DFT results

InGaZnO4 in the amorphous phase, O atom (bonded to 1 In, 1 Ga and 1 Zn; 3.56 Å from the defect) at an O vacancy (charge 0; the missing O was bonded to 1 In and 3 Zn; nearest metals Zn at 1.6 Å, In at 1.7 Å, Zn at 1.8 Å, Zn at 2.8 Å and Zn at 3.3 Å) | HSE06 on r2SCAN geometries (remark: such values missed their lab check; a learned potential made the glass; includes a lasting rearrangement of the glass) | quadrupole coupling C_Q of ¹⁷O -3.43 MHz